Calculated properties

LDA predicts that monoclinic W3MoS4Te3Se in Pm, #6 (remark: doubtful: it includes the strain energy of another functional's geometry) has an enthalpy of mixing ΔH_mix from the Pm end members W3MoS4Se4 and W3MoS4Te4 of -8.069 meV atom⁻¹.